{"compound": "HF2⁻-induced splitting of Si(OH)F2-GeH3 (SiGe model cluster) at its Si–Ge bond under aqueous conditions", "system": "associative attack at 1 molar etchant, with 3 more water molecules included explicitly", "method": "ωB97M-V/SMD//B3LYP-D4", "remark": "this method missed its lab check; the change with temperature is unreliable; ωB97M-V's barriers for Ge and SiGe are far above those from measured etch rates", "Gibbs energy of activation at 80 °C taken as the largest increase from the reactants or any preceding minimum [kJ mol⁻¹]": 44.2, "log10 of the reaction rate per bond in 1/s from the Eyring equation at 80 °C with 1 M etchant": 6.3}
{"compound": "aqueous reaction in which the ClO⁻ anion oxidizes the germanium–silicon bond of the SiGe model cluster GeH(OH)2-SiH3", "system": "multistep oxidation in 1 M etchant with 3 extra explicit solvent waters", "method": "ωB97M-V/SMD//B3LYP-D4", "remark": "this method missed its lab check; the change with temperature is unreliable; only the oxidant's O transfer was searched, and its Cl transfer may be much faster; ωB97M-V's barriers for Ge and SiGe are far above those from measured etch rates", "Gibbs energy of activation at 80 °C taken as the largest increase from the reactants or any preceding minimum [kJ mol⁻¹]": 62.0, "log10 of the reaction rate per bond in 1/s from the Eyring equation at 80 °C with 1 M etchant": 3.7}
{"compound": "aqueous cleavage of the Ge-O bond in Ge(GeH3)(OH)2-OGeH3 (cluster model of germanium's native oxide) by HCl", "system": "associative reaction path, 1 M etchant as a preformed complex, 3 added explicit waters", "method": "ωB97M-V/SMD//B3LYP-D4", "remark": "this method missed its lab check; the change with temperature is unreliable", "Gibbs energy of activation at 80 °C taken as the largest increase from the reactants or any preceding minimum [kJ mol⁻¹]": 27.7, "log10 of the per-bond transition state theory rate in s⁻¹ at 80 °C with 1 M preformed etchant complex": 8.8}
{"compound": "Ge-O bond-breaking step in wet etching of GeO (modeled by the Ge(OH)-OGeOH cluster) by liquid water", "system": "+3 explicit H2O, pure H2O, associative", "method": "ωB97M-V/SMD//B3LYP-D4", "remark": "this method missed its lab check; the change with temperature is unreliable", "Gibbs energy of activation at 80 °C taken as the largest increase from the reactants or any preceding minimum [kJ mol⁻¹]": 39.7, "common logarithm of the transition-state theory (TST) rate per bond per second in pure water at 80 °C": 7.0, "Gibbs energy of activation at 160 °C taken as the largest increase from the reactants or any preceding minimum [kJ mol⁻¹]": 55.3, "common logarithm of the transition-state theory (TST) rate per bond per second in pure water at 160 °C": 6.3}